Simulation summary

a-SiO2 terminated by OH at an areal density of 4.1 nm⁻², band of the Si-O stretch of OH bonded to Si (mixed with the motion of the slab's own bonds; bend of OH bonded to Si; the lower in wavenumber of 2 such; 3 modes per cell) at the reacting site after the step O-H* + HfCl4 → O-HfCl3* + HCl, in-plane cell area of 1.5 nm² by r2SCAN+rVV10 (remark: not checked against measurements; one small patch, and a learned potential made the glass; the product may have lower forms) => infrared intensity (per cell, field normal to the surface) 65 km/mol
Si(110) with adsorbed H covering the rest of the surface, band of the antisymmetric deformation of SiH3 bonded to Si (2 modes per cell) at the reacting site before the step SiH3* → SiH* + H2(g) (at two bonded surface atoms (Si-SiH3 and Si-H)), in-plane cell area of 1.3 nm² by DFT-PBEsol (remark: not checked against measurements; rough, from few k-points) => infrared intensity (per cell, summed over both in-plane directions) 120 km/mol
OH/H-terminated Ge(100)-(2×1) (one of each per dimer, all OH on the same side of the dimer row), band of the torsion of OH bonded to Ge (the higher in wavenumber of 2 such; one mode per cell) at the reacting site after the step O-H* + Hf(NEtMe)4 → O-Hf(NEtMe)3* + HNEtMe, in-plane cell area of 1.3 nm² by DFT-PBEsol (remark: not checked against measurements; the product may have lower forms) => infrared intensity (per cell, field normal to the surface) 0.1 km/mol
β-Si3N4(0001) (NH2: 6.0 nm⁻², NH: 6.0 nm⁻²), band of the twist of NH2 bonded to two Si (mixed with the Mo-N stretch of N bonded to Mo and Si; Si-N stretch of N bonded to Mo and Si; the lower in wavenumber of 2 such; one mode per cell) at the reacting site after the step N-MoF5* + N2H4 → N-MoF4(NHNH2)* + HF (earlier: MoF6 binds at N-H and loses F as HF; one surface proton had also moved), in-plane cell area of 1.5 nm² by DFT-PBEsol (remark: not checked against measurements; the product may have lower forms; rough, from few k-points) => infrared intensity (per cell, summed over both in-plane directions) 99 km/mol